First-principles data

Crystal & Case & Theory & Remark & Result \\
\hline
uncovered Pt(111) substrate & one impact of a neutral 14.3 eV Xe atom, incident at 45° from the normal, on a line that passes 0.70 Å from Pt at the top and 1.57 Å from Pt at the top, slab at 0 K, depths below the host's highest atom, negative above it & r2SCAN molecular dynamics & one trajectory, not a mean & projectile nearest-neighbour distance after 1.3 fs 4.44 Å; projectile nearest-neighbour distance after 16.5 fs 3.89 Å; projectile nearest-neighbour distance after 30.6 fs 3.41 Å; projectile nearest-neighbour distance after 44.8 fs 3.01 Å; projectile nearest-neighbour distance after 59 fs 2.71 Å; projectile nearest-neighbour distance after 73.8 fs 2.45 Å \\
clean Si(100)-p(2×2) with buckled dimers & one impact of a neutral 25 eV He atom, incident along the normal, on a line that passes 1.79 Å from Si at the top and 0.84 Å from Si 1.4 Å below the top, slab at 0 K, depths below the host's highest atom, negative above it & r2SCAN molecular dynamics & one trajectory, not a mean & projectile nearest-neighbour distance after 0.4 fs 3.01 Å; projectile nearest-neighbour distance after 2.3 fs 2.52 Å; projectile nearest-neighbour distance after 4.1 fs 2.12 Å; projectile nearest-neighbour distance after 6.1 fs 1.88 Å; projectile nearest-neighbour distance after 8.1 fs 1.53 Å; projectile nearest-neighbour distance after 10.1 fs 1.15 Å \\